DFT results

r2SCAN+D4 run on In5P3As2 (R-3m), (11-20) surface, 7.8 Å film (remark: doubtful) finished: mean density of states in a window of roughly ±0.2 eV centred on E_F = 0.307 states/eV per atom
r2SCAN+rVV10 run on Ti3Ni2Au3 (P-62m) finished: mean density of states in a window of roughly ±0.4 eV centred on E_F = 0.779 states/eV per atom
PBEsol run on FePd3Cu (Cmcm), (110) surface, 7.6 Å film finished: γ_surf = 2.10 J/m²
r²SCAN run on Ta2Ni3 (P4/nmm) finished: a-axis length = 3.143 Å, lattice parameter c = 13.61 Å